DFT results

(101) face of alpha-cristobalite SiO2 with 2.4 O-bound trimethylsilyl groups and 2.4 OH groups per square nanometre, F atom (in C5H2F6O2; bonded to C; one of 6 alike) of reacted hexafluoroacetylacetone (enol) (turned into C6H5F6O2 (with CH3 from the slab, on Si)), coverage 0.61 per nm² by r²SCAN+rVV10 (remark: one of several forms of this termination; other products may be lower) -> interatomic distance between bonded F and C atoms 1.34 Å, vertical distance above the highest heavy atom of the adsorbate-free surface 3.3 Å